DFT results

Q: What does r2SCAN+rVV10 give for the reaction Si-CH3 + HCl → Si-Cl + CH4 of one molecule with one Si-CH3 bond in organosilicate glass (SiCOH) with two methyl groups to three Si (modelled as Si27C18O45H54) (at one 1.84 Å bond picked as typical, with the attacked Si bonded to 3 O and 1 C, and the leaving C to 3 H and 1 Si at angles of 107°, 112° and 113° to the bond, at the transition state) (remark: the glass is a bond-switching model)?
A: The net atomic charge on the attacked Si (Bader) is 3.16 e, the AIM charge on the departing carbon atom is -0.39 e, the QTAIM charge of the molecule's Cl atom is -0.72 e and the Bader effective charge of the H atom that undergoes transfer is 0.04 e.

Q: What does ωB97X-D3(BJ) give for gaseous Fe(OAc)2 (name: bis(acetato)iron)?
A: The q_Hirshfeld(Fe) is 0.54 e, the Hirshfeld charge on each acetato ligand is -0.27 e, the Hirshfeld spin on Fe is 3.71 and the Hirshfeld spin population on each acetato ligand is 0.15.

Q: What does r2SCAN+rVV10//rev-vdW-DF2 give for surface-bound CH3C(CH)NCHC on silicon-terminated CoSi2(111) (remark: the same calculation in rev-vdW-DF2 missed its lab check)?
A: The formation energy relative to CH4(g), NH3(g) and H2(g) is 6.42 eV.

Task: estimate the PBEsol on HSE06 geometries result for the N–N complex (N_{O}–N_{O}) in α-Al2O3 [#167] (charge -1, spin 1/2, about C1 symmetry).
Answer: net spin magnetization summed over all Al sites 0.06 electrons, net spin magnetization summed over all N sites 0.83 electrons and net spin magnetization summed over all O sites 0.11 electrons

Q: What does optB86b-vdW on r2SCAN geometries give for Na in an interstitial position (Na_{i}) in WSi2 [#139] (remark: not checked against measurements; may not be converged with the cell's size; it pushes an atom of Si off its site)?
A: The E_sol(Na) vs. bulk Na is 7.77 eV.

Task: estimate the LDA result for wurtzite AlN doped with 16.7% In on the cation sites ((0001) film at +1% biaxial strain, one quasi-random Al40In8N48 cell, single domain) (remark: the same calculation in r2SCAN+rVV10 missed its lab check).
Answer: effective piezoelectric coefficient d33,f of a clamped film along the film normal 4.97 pm/V

Task: estimate the r2SCAN+rVV10//rev-vdW-DF2 result for the reaction OH* → H* + O* on Al-terminated RuAl(100) precovered with 20.5 O per nm² (1.07 nm² cell) (remark: the same calculation in rev-vdW-DF2 missed its lab check on clean surfaces' barriers; the surface itself rearranges; the layer rearranges into a higher form than its reference, and a lower one may exist; an adsorbed state may be short-lived; the layer has a lower arrangement that the search missed; the barrier may be too high, as the path starts above the reactants' lowest state; the saddle has no imaginary mode on a rigid slab; may include a further rebuilding of the surface).
Answer: Ea from the adsorbed reactant 2.90 eV

Q: What does LAK on r2SCAN geometries give for an O atom (neighbours Ga at 1.87 Å (which has 4 O), Zn at 1.95 Å (4 O), Zn at 1.97 Å (3 O); 2.95 Å from the defect) at an O vacancy (charge +1; the missing O was bonded to 1 Ga and 2 Zn; nearest metals Zn at 1.5 Å, Zn at 1.8 Å, Ga at 2.9 Å, Zn at 3.0 Å and Zn at 3.5 Å) in amorphous gallium zinc oxide with an atomic Ga:Zn ratio of 1:5 (remark: not checked against measurements; a learned potential made the glass; it may ionize in a larger cell; this form is never the stable one in HSE06)?
A: The A_iso(¹⁷O) is -155 MHz, the principal ¹⁷O hyperfine coupling constant of smallest magnitude is -146 MHz, the ¹⁷O HFC tensor principal value of intermediate magnitude is -146 MHz and the largest-magnitude principal value of the ¹⁷O hyperfine tensor is -173 MHz.